Computed values

* TiN(111):F (one F in each N site of the next layer to grow), reaction F* + MoCl5 → Cl* + MoFCl4, surface cell area 0.93 nm²: rev-vdW-DF2//r²SCAN+rVV10 (remark: r2SCAN+rVV10 missed its lab check on barriers; an approximate top, which may be no true saddle) activation barrier relative to the adsorbed state 1.21 eV, transition-state energy referenced to the reactants at infinite separation 0.65 eV
* amorphous HfO2 with 6.7 OH/nm², reaction [C3H4F3S]* + HfCl4 → Cl* + [C3H4F3S]HfCl3 at a full inhibitor layer of CF3C2H4SH (bound by CF3C2H4SH + OH* → C3H4SF3* + H2O; 3.3 per nm²), 1.19 nm² supercell, gas pressure 10 Pa: transition-state theory on HSE06-D3(BJ)//r²SCAN+rVV10 (remark: not checked against measurements; from a constrained structure, not a true saddle; one patch of a glass that a learned potential made; the constraint may raise the top; the products lie above the transition state; with estimated vibrations) log10 of the rate constant from the adsorbed state in s⁻¹ at 250 °C 5.4